First-principles data

When a neutral Be interstitial in BeCu2I4 [I-42m] (35-atom cell, from the pure elements) is calculated with PBEsol, the formation energy is 1.8 eV.
When MgLaSn [No. 69] is calculated with HSE06, the Debye temperature derived from elastic moduli is 278.6 K.